| crystal | symmetry | method | result |
|---|---|---|---|
| CaAgCuF6 | P-1 | r²SCAN+U | maximum spin moment within an atomic sphere 0.80 μ_B; energy of the lowest competing magnetic order relative to the lowest altermagnetic order -11 meV per magnetic atom |
| K2MgZrMo4O16 | C2/m | r2SCAN | per-atom electron population of the occupied K(3p) states 6.0; occupied K 3p band center relative to the valence band maximum -10.94 eV; per-atom electron population of the occupied Zr(4d) states 1.7; occupied Zr 4d band center relative to the valence band maximum -3.37 eV; per-atom electron population of the occupied Mo(4d) states 3.4; occupied Mo 4d band center relative to the valence band maximum -3.58 eV |
| tetragonal Nb2Co5ZnB2 | P4/mbm | r2SCAN | density of states at the Fermi energy 0.58 per eV per atom |
| tetragonal BaCu6Sn2 | P4/mmm | r2SCAN | mean atoms-in-molecules (AIM) basin volume for Ba 26.5 Å3; mean atoms-in-molecules (AIM) basin volume for Cu 14.3 Å3; mean atoms-in-molecules (AIM) basin volume for Sn 26.9 Å3 |
| tetragonal ScIr2B2 | I4/mmm | r2SCAN | position of the reflectivity dip 520 nm; dip reflectance 43 % |
| rhombohedral Rb2CoNp3O12 | R-3m | r2SCAN | magnetic moment per atom 0.11 μB per atom |
| monoclinic CsRbCO3 | C2/c | r²SCAN + SOC | valence-band spin splitting 0.00 meV; linear-in-k valence-band spin-splitting parameter 0.00 eV Å; conduction band spin-splitting energy 0.00 meV; conduction-band spin-splitting coefficient α 0.00 eV Å |
| trigonal KLiThBr6 | P-31c | HSE06 | theoretical direct gap E_g^dir 5.66 eV; theoretical band gap with SOC 5.44 eV; theoretical smallest same-k valence-to-conduction gap with SOC 5.48 eV |
| YbFeGe | C2/m | r2SCAN | shear modulus 28.9 GPa; elastic modulus 73.0 GPa; Poisson ratio 0.26; density 8.57 g/cm^3; K 48.7 GPa; A_U 2.3 |
| rhombohedral Y8P3NSe4 | R-3m | r2SCAN | L* (CIELAB colour) 47; colour parameter a* 3; CIELAB yellow-blue coordinate b* -16; chroma (C*_ab) 16 |
| YMn8Fe4 | Cm | r2SCAN | magnetic moment per atom 0.11 μB per atom |
| CaSc2HfS6 | R3 | r2SCAN | conduction-band effective mass parallel to the ab plane 4.0 m_e; electron effective mass along c 1.6 m_e |
| NdP3O9·3H2O | P-6 | r²SCAN shifted to the HSE06 gap | n_∞ 1.58; clamped-ion dielectric permittivity ε(∞) 2.49; real refractive index (589 nm) 1.59; Δn (long-wavelength limit) 0.051; refractive-index anisotropy at 589 nm 0.053; Abbe coefficient 80 |
| monoclinic CsLuP2Se7 | C2 | r²SCAN+rVV10 | magnitude of the Lu quadrupole coupling constant 398 MHz; highest pure quadrupole resonance frequency of lutetium 77.4 MHz; V_zz at the P nucleus 2.59 ×10²¹ V/m²; asymmetry parameter η of the P EFG tensor 0.12 |
| orthorhombic Rb2AlBS4 | Fddd | r²SCAN+rVV10 | ⟨q_Bader⟩(Rb) 0.84 e; ⟨q_Bader⟩(Al) 2.35 e; ⟨q_Bader⟩(B) 1.52 e; ⟨q_Bader⟩(S) -1.39 e |
| triclinic C14H16Cl2N2O6 | P-1 | r²SCAN+rVV10 shifted to the HSE06 gap | RI at 589 nm (vibration direction 22° from b) 1.54; index of refraction at 48° to the a-axis for a wavelength of 589 nm 1.79; n(589 nm) at 43° from c 2.19 |